Computed values

According to r2SCAN-D4/SMD//B3LYP-D4, Ti–O bond cleavage in TiF3-OTi(OH)3 (a cluster model of TiO2) by HF together with H3O⁺ in aqueous solution (1 M pre-complexed etchant, +3 explicit H2O, new metal-ligand bond forms first) (remark: this method missed its lab check; the change with temperature is unreliable; the metal has fewer neighbors than in many solids, so may react far more easily than its film; the metal may hold too few waters; ωB97M-V's barriers on metals are below measured ones; forms with a further bridge, which can be much lower, were left out) has a log10 of the pseudo-first-order Eyring rate constant per bond in s⁻¹ at 80 °C and 1 mol/L preassociated etchant of 5.5. According to ωB97M-V/C-PCM//B3LYP-D4, HF-induced Ge-H cleavage in GeH(GeH3)2-H (Ge cluster model, aqueous) (4 extra explicit H2O, [etchant] = 1 M, direct route, no adduct) (remark: this method missed its lab check; the change with temperature is unreliable; ωB97M-V's barriers for Ge and SiGe are far above those from measured etch rates) has a per-bond log10 TST rate (rate in s⁻¹) for 1 M etchant at T = 80 °C of -11.9.